Simulation summary

| compound | symmetry | system | observed | functional | computed Eg (direct) [eV] |
|---|---|---|---|---|---|
| Be₃ZnSe₄ | No. 215 | at 2.5 GPa | - | hybrid DFT (HSE06) | 3.492 |
| silver indium selenide (AgInSe₂) | No. 115 | on the lattice of AgGaSe2 | unstrained AgInSe2 (chalcopyrite, I-42d): band gap = 1.24 eV (300 K) | hybrid DFT (HSE06) | 0.940 |
| TiNBr | R-3m | on the lattice of ZrNBr | - | GW (G₀W₀@r2SCAN) | 2.268 |
| AcLaTl₂Se₂S₂ | No. 10 | +1.5% shear strain between [010] and [100] | - | hybrid DFT (HSE06) | 2.681 |